Computed values

- AsGaHNa (space group P63mc): DFT-PBEsol calculated band gap 1.26 eV
- alpha-NbO2 (space group I41/a), at p = 3 GPa: DFT-HSE06 (remark: without LO-TO splitting) top zone-centre optical mode 847 cm⁻¹
- CuInNi2Sn4 (space group P-3m1): DFT-HSE06 lowest optical-branch frequency at the BZ center (negative for an imaginary mode) 56.43 cm⁻¹
- CuIr3La2Zn4 (space group P-4m2): DFT-PBEsol (remark: doubtful) N(E) within ~0.2 eV of E_F 0.378 states/eV per atom
- HfO4Ti (space group P-4m2): MS2 (remark: doubtful) orientationally averaged effective hole mass (harmonic average) 1.214 m₀
- MnO8Rh2Te (space group P2/m): DFT-PBEsol (remark: doubtful) mean atomic volume 10.5 Å³/atom
- GeMgO3 (space group P21/m), uniaxial strain ∥ [010]: +3%: HSE06+D3 (remark: doubtful) orientationally averaged effective hole mass (harmonic average) 2.784 m₀
- CGeLaSiW2 (space group P4mm): HISS mean atomic volume 16.4 Å³/atom